Formula & Space group & Method & Result \\
\hline
Nb2ZrC3 & P-3m1 & r²SCAN & density of states within about 0.2 eV of the Fermi level 0.283 states/eV per atom; Drude plasma energy (mean over directions) 5.450 eV; Drude plasma energy (in the basal plane) 5.586 eV; Drude plasma energy (along c) 5.167 eV; resistivity times mean free path, ρλ (mean over directions) 11.71 10⁻¹⁶ Ω m²; resistivity times mean free path, ρλ (in the basal plane) 11.24 10⁻¹⁶ Ω m² \\
Zr2Ni & I4/mcm & LDA & density of states within about 0.2 eV of the Fermi level 0.983 states/eV per atom \\